We ran r²SCAN+rVV10 on rev-vdW-DF2 geometries on an ordered monolayer of the carboxylic acid C12H22O2 (R-COOH → RCOO* + H*, R = undec-10-enyl, H* on a surface anion) on unmodified ZrO2(-111) in the monoclinic phase (molecular coverage 4.51 nm⁻², 2 per periodic cell) (remark: not checked against measurements) and found that its average reaction energy per adsorbate (uncoated surface and gas as reference, negative = favourable) is -2.91 eV.
We ran optB88-vdW on rev-vdW-DF2 geometries on an ordered monolayer of the alcohol C4H10O (R-OH → RO* + H*, R = butyl, H* on a surface anion) on clean RuO2(110) surface (molecular coverage 2.55 nm⁻², 1 per periodic cell) (remark: not checked against measurements; r2SCAN+rVV10's magnetism here may be an artefact; without spin, though the layer may be magnetic) and found that its average reaction energy per adsorbate (uncoated surface and gas as reference, negative = favourable) is -2.40 eV.
When an ordered monolayer of the sulfonic acid C4H10O3S (R-SO3H → RSO3* + ½ H2, R = butyl) on bare Ir(111) substrate (molecular coverage 3.93 nm⁻², 1 per periodic cell) is calculated with r²SCAN+rVV10 on rev-vdW-DF2 geometries (remark: not checked against measurements; a thicker slab probably binds a little more strongly), the average reaction energy per adsorbate (uncoated surface and gas as reference, negative = favourable) is -1.40 eV.
When an ordered monolayer of the carboxylic acid C9H18O2 (R-COOH → RCOO* + ½ H2, R = octyl) on bare Re(0001) substrate (molecular coverage 3.81 nm⁻², 1 per periodic cell) is calculated with r²SCAN+rVV10 on rev-vdW-DF2 geometries (remark: not checked against measurements), the average reaction energy per adsorbate (uncoated surface and gas as reference, negative = favourable) is -2.21 eV and the substrate work function before coating is 5.18 eV.
When an ordered monolayer of the phosphonic acid C6H7O3P (R-PO(OH)2 → RPO3H* + ½ H2, R = phenyl) on bare Al(111) substrate (molecular coverage 4.84 nm⁻², 2 per periodic cell) is calculated with BEEF-vdW on rev-vdW-DF2 geometries (remark: not checked against measurements; a thicker slab binds a little more weakly), the average reaction energy per adsorbate (uncoated surface and gas as reference, negative = favourable) is -2.26 eV.
We ran BEEF-vdW on rev-vdW-DF2 geometries on an ordered monolayer of the amine C10H6F17N (R-NH2 → RNH2*, R = 1H,1H,2H,2H-perfluorodecyl) on bare wurtzite ZnO(10-10) (molecular coverage 2.39 nm⁻², 2 per periodic cell) (remark: not checked against measurements) and found that its average reaction energy per adsorbate (uncoated surface and gas as reference, negative = favourable) is -2.01 eV.
We ran optB88-vdW on rev-vdW-DF2 geometries on an ordered monolayer of the alkyne C6H10 (R-C≡CH → RCC* + ½ H2, R = butyl) on clean RuAl(110) surface (molecular coverage 3.19 nm⁻², 2 per periodic cell) (remark: not checked against measurements; r2SCAN+rVV10's magnetism here may be an artefact) and found that its average reaction energy per adsorbate (uncoated surface and gas as reference, negative = favourable) is -2.38 eV.
When an ordered monolayer of the phosphonic acid C8H19O3P (R-PO(OH)2 → RPO3H* + ½ H2, R = octyl) on bare Rh(111) substrate (molecular coverage 3.22 nm⁻², 1 per periodic cell) is calculated with optB88-vdW on rev-vdW-DF2 geometries (remark: not checked against measurements), the average reaction energy per adsorbate (uncoated surface and gas as reference, negative = favourable) is -2.42 eV.
We ran BEEF-vdW on rev-vdW-DF2 geometries on an ordered monolayer of the amine C10H6F17N (R-NH2 → RNH2*, R = 1H,1H,2H,2H-perfluorodecyl) on bare α-Al2O3(1-102) (3.08 molecules per nm², 3 per cell) (remark: not checked against measurements) and found that its average reaction energy per adsorbate (uncoated surface and gas as reference, negative = favourable) is -2.27 eV.
When an ordered monolayer of the silanetriol C6H3F5O3Si (O-H* + R-Si(OH)3 → O-Si(OH)2R* + H2O, R = pentafluorophenyl) on α-quartz SiO2(0001) surface with a geminal silanol density of 9.7 nm⁻² (molecular coverage 2.44 nm⁻², 1 per periodic cell) is calculated with BEEF-vdW on rev-vdW-DF2 geometries (remark: not checked against measurements; the silanes aren't cross-linked), the average reaction energy per adsorbate (uncoated surface and gas as reference, negative = favourable) is -0.56 eV.
When an ordered monolayer of the carboxylic acid C5H10O2 (R-COOH → RCOO* + H*, R = butyl, H* on a surface anion) on bare rutile GeO2(110) (4.2 molecules per nm², 3 per cell) is calculated with rev-vdW-DF2 (remark: not checked against measurements; sensitive to the slab's thickness; protons moved, so the layer isn't quite the equation's product), the average reaction energy per adsorbate (uncoated surface and gas as reference, negative = favourable) is -2.02 eV and the area-normalized reaction energy with respect to the uncoated substrate and the vapor (negative values favorable) is -8.5 eV/nm².
When an ordered monolayer of the carboxylic acid C12H25NO2 (R-COOH → RCOO* + H*, R = 11-aminoundecyl, H* on a surface anion) on clean Cu2O(111) surface (molecular coverage 4.84 nm⁻², 3 per periodic cell) is calculated with optB88-vdW on rev-vdW-DF2 geometries (remark: not checked against measurements; a non-stoichiometric surface may be more stable; not every molecule is bonded to the surface; protons moved, so the layer isn't quite the equation's product; includes a rearrangement of the surface), the average reaction energy per adsorbate (uncoated surface and gas as reference, negative = favourable) is -2.73 eV.
When an ordered monolayer of the phosphonic acid C7H9O3P (R-PO(OH)2 → RPO3H* + ½ H2, R = benzyl) on bare Mo(110) (4.09 molecules per nm², 2 per cell) is calculated with rev-vdW-DF2 (remark: not checked against measurements), the average reaction energy per adsorbate (uncoated surface and gas as reference, negative = favourable) is -3.19 eV, the area-normalized reaction energy with respect to the uncoated substrate and the vapor (negative values favorable) is -13.0 eV/nm² and the substrate work function before coating is 4.84 eV.
We ran rev-vdW-DF2 on an ordered monolayer of the thiol C12H26S (R-SH → RS* + H*, R = dodecyl, H* on a surface anion) on bare hexagonal La2O3(0001) (4.99 molecules per nm², 2 per cell) (remark: not checked against measurements; includes a rearrangement of the surface) and found that its average reaction energy per adsorbate (uncoated surface and gas as reference, negative = favourable) is -1.59 eV and its area-normalized reaction energy with respect to the uncoated substrate and the vapor (negative values favorable) is -7.9 eV/nm².
When an ordered monolayer of the sulfonic acid C10H5F17O3S (R-SO3H → RSO3* + H*, R = 1H,1H,2H,2H-perfluorodecyl, H* on a surface anion) on clean MgO(100) surface (molecular coverage 3.79 nm⁻², 2 per periodic cell) is calculated with optB88-vdW on rev-vdW-DF2 geometries (remark: not checked against measurements), the average reaction energy per adsorbate (uncoated surface and gas as reference, negative = favourable) is -3.47 eV.
We ran BEEF-vdW on rev-vdW-DF2 geometries on an ordered monolayer of the carboxylic acid C13H26O2 (R-COOH → RCOO* + ½ H2, R = dodecyl) on bare TiC(100) (3.57 molecules per nm², 1 per cell) (remark: not checked against measurements) and found that its average reaction energy per adsorbate (uncoated surface and gas as reference, negative = favourable) is -1.66 eV and its substrate work function before coating is 4.66 eV.
When an ordered monolayer of the sulfonic acid C4H10O3S (R-SO3H → RSO3* + ½ H2, R = butyl) on bare TiN(100) (3.74 molecules per nm², 1 per cell) is calculated with optB88-vdW on rev-vdW-DF2 geometries (remark: not checked against measurements), the average reaction energy per adsorbate (uncoated surface and gas as reference, negative = favourable) is -3.17 eV.